First-principles data

## triclinic AuSm3O6 [P-1], negative charge carriers (e⁻)
r2SCAN+SOC results
Seebeck coefficient at 600 K (doping 1e+18 per cm³): -699 μV/K
Seebeck coefficient at 600 K (doping 1e+19 per cm³): -500 μV/K
Seebeck coefficient at 600 K (doping 1e+20 per cm³): -303 μV/K
Seebeck coefficient at 600 K (doping 1e+21 per cm³): -111 μV/K

## triclinic Al2MgSi6O16 [P1], valence-band holes
HSE06+SOC results
remark: The holes are so heavy that they may hop rather than move in bands, which the calculation assumes
Seebeck coefficient at 600 K (doping 1e+18 per cm³): 773 μV/K
Seebeck coefficient at 600 K (doping 1e+19 per cm³): 574 μV/K
Seebeck coefficient at 600 K (doping 1e+20 per cm³): 376 μV/K
Seebeck coefficient at 600 K (doping 1e+21 per cm³): 180 μV/K

## cubic neodymium aluminate, negative charge carriers (e⁻)
hybrid DFT (HSE06) results
Seebeck coefficient at 600 K (doping 1e+18 per cm³): -528 μV/K
Seebeck coefficient at 600 K (doping 1e+19 per cm³): -331 μV/K
Seebeck coefficient at 600 K (doping 1e+20 per cm³): -150 μV/K

## Bi2SiO5 [Cmc21], electrons
r2SCAN+SOC results
Seebeck coefficient at 600 K (doping 1e+18 per cm³): -571 μV/K
Seebeck coefficient at 600 K (doping 1e+19 per cm³): -373 μV/K
Seebeck coefficient at 600 K (doping 1e+20 per cm³): -182 μV/K
Seebeck coefficient at 600 K (doping 1e+21 per cm³): -35 μV/K

## CdBeSe2 [Pna21], electrons
r2SCAN+SOC results
Seebeck coefficient at 600 K (doping 1e+18 per cm³): -376 μV/K
Seebeck coefficient at 600 K (doping 1e+19 per cm³): -189 μV/K
Seebeck coefficient at 600 K (doping 1e+20 per cm³): -61 μV/K

## monoclinic tellurium disulfide (TeS2) [C2], valence-band holes
r2SCAN+SOC results
Seebeck coefficient at 600 K (doping 1e+18 per cm³): 634 μV/K
Seebeck coefficient at 600 K (doping 1e+19 per cm³): 437 μV/K
Seebeck coefficient at 600 K (doping 1e+20 per cm³): 243 μV/K
Seebeck coefficient at 600 K (doping 1e+21 per cm³): 85 μV/K

## tetragonal ordered In0.5Al0.5Sb [I-42d], negative charge carriers (e⁻)
HSE06+SOC results
Seebeck coefficient at 600 K (doping 1e+18 per cm³): -474 μV/K
Seebeck coefficient at 600 K (doping 1e+19 per cm³): -303 μV/K
Seebeck coefficient at 600 K (doping 1e+20 per cm³): -160 μV/K
Seebeck coefficient at 600 K (doping 1e+21 per cm³): -73 μV/K

## monoclinic Mo2YCsO8 [P2/c], negative charge carriers (e⁻)
HSE06+SOC results
Seebeck coefficient at 600 K (doping 1e+18 per cm³): -734 μV/K
Seebeck coefficient at 600 K (doping 1e+19 per cm³): -536 μV/K
Seebeck coefficient at 600 K (doping 1e+20 per cm³): -339 μV/K
Seebeck coefficient at 600 K (doping 1e+21 per cm³): -155 μV/K

## In4AsP3 [P-43m], holes
HSE06+SOC results
Seebeck coefficient at 600 K (doping 1e+18 per cm³): 591 μV/K
Seebeck coefficient at 600 K (doping 1e+19 per cm³): 395 μV/K
Seebeck coefficient at 600 K (doping 1e+20 per cm³): 214 μV/K
Seebeck coefficient at 600 K (doping 1e+21 per cm³): 83 μV/K

## Sc4GeTe4 [C2/m], holes
r2SCAN+SOC results
remark: The undoped crystal's own electrons and holes change the coefficient by 10 μV/K or more up to 10²⁰ per cm³ at 300 K, up to 10²⁰ at 600 K and up to 10²⁰ at 900 K, and the second set's often at heavier doping and lower temperature too. Those values, of which some even have their sign reversed, hang on the overlap, and on giving electrons and holes the same relaxation time. r2SCAN can close a real gap. HSE06 gives these bands no gap
Seebeck coefficient at 600 K (doping 1e+18 per cm³): -31 μV/K
Seebeck coefficient at 600 K (doping 1e+19 per cm³): -31 μV/K
Seebeck coefficient at 600 K (doping 1e+20 per cm³): -25 μV/K
Seebeck coefficient at 600 K (doping 1e+21 per cm³): 30 μV/K

## rhombohedral CaGeF6 [R-3], valence-band holes
r2SCAN+SOC results
remark: The holes are so heavy that they may hop rather than move in bands, which the calculation assumes
Seebeck coefficient at 600 K (doping 1e+18 per cm³): 968 μV/K
Seebeck coefficient at 600 K (doping 1e+19 per cm³): 770 μV/K
Seebeck coefficient at 600 K (doping 1e+20 per cm³): 572 μV/K
Seebeck coefficient at 600 K (doping 1e+21 per cm³): 373 μV/K

## orthorhombic BaCa2C2O6F2 [Cmcm], valence-band holes
HSE06+SOC results
Seebeck coefficient at 600 K (doping 1e+18 per cm³): 788 μV/K
Seebeck coefficient at 600 K (doping 1e+19 per cm³): 590 μV/K
Seebeck coefficient at 600 K (doping 1e+20 per cm³): 392 μV/K
Seebeck coefficient at 600 K (doping 1e+21 per cm³): 196 μV/K

## tetragonal PdFeHf2Sb2 [I-42d], negative charge carriers (e⁻)
HSE06+SOC results
Seebeck coefficient at 600 K (doping 1e+18 per cm³): -628 μV/K
Seebeck coefficient at 600 K (doping 1e+19 per cm³): -430 μV/K
Seebeck coefficient at 600 K (doping 1e+20 per cm³): -241 μV/K
Seebeck coefficient at 600 K (doping 1e+21 per cm³): -105 μV/K

## orthorhombic palladium diselenide [Pbca], negative charge carriers (e⁻)
HSE06+SOC results
Seebeck coefficient at 600 K (doping 1e+18 per cm³): -494 μV/K
Seebeck coefficient at 600 K (doping 1e+19 per cm³): -381 μV/K
Seebeck coefficient at 600 K (doping 1e+20 per cm³): -195 μV/K
Seebeck coefficient at 600 K (doping 1e+21 per cm³): -68 μV/K

## tetragonal SnBeCu2S4 [I-42m], valence-band holes
HSE06+SOC results
Seebeck coefficient at 600 K (doping 1e+18 per cm³): 636 μV/K
Seebeck coefficient at 600 K (doping 1e+19 per cm³): 438 μV/K
Seebeck coefficient at 600 K (doping 1e+20 per cm³): 248 μV/K
Seebeck coefficient at 600 K (doping 1e+21 per cm³): 109 μV/K

## LiMgPO4 [Pnma], holes
r2SCAN+SOC results
Seebeck coefficient at 600 K (doping 1e+18 per cm³): 759 μV/K
Seebeck coefficient at 600 K (doping 1e+19 per cm³): 561 μV/K
Seebeck coefficient at 600 K (doping 1e+20 per cm³): 364 μV/K
Seebeck coefficient at 600 K (doping 1e+21 per cm³): 183 μV/K